| Compound | System | Theory | Remark | Result |
|---|---|---|---|---|
| slab model of the antipolar orthorhombic Pbca HfO2 (001) surface (free-standing, 6 cation layers) | hkl in the 10.0 × 5.2 × 5.0 Å cell setting, O → 2 F substitution at a coverage of 2 per 52 Å² on each surface | PBEsol on r2SCAN+rVV10 geometries | not checked against measurements; the bare film is only metastable | total-energy change per oxygen atom of the bare film replaced by 2 F, with uptake of HF and release of H2O (exothermic if negative) -2.415 eV |
| free-standing (001) slab of polar orthorhombic (Pca21) Hf0.5Zr0.5O2 with 6 cation layers | polarization along c, Hf and Zr on alternating planes, (1×2) surface cell of 53 Å² with 3 extra F⁻ on the positive side and 3 F on O sites on the negative side | HSE06 on r2SCAN+rVV10 geometries | not checked against measurements; includes the effect of the field from its faces' net charge; it may have no barrier to the lower form; rough, as the bare film leaves this phase; only metastable | reaction energy per pair of surface charges added to the bare film, consuming HF and releasing H2O (negative = favorable) -1.961 eV |
| free-standing (010) slab of polar orthorhombic (Pca21) ZrO2 with 6 cation layers | polar axis ∥ c, double-sided NH3 adsorption at 1 per 27 Å² per face | HSE06 on r2SCAN+rVV10 geometries | not checked against measurements; the bare film is only metastable | binding energy per adsorbed NH3 relative to the pristine film (negative for favorable binding) -1.287 eV |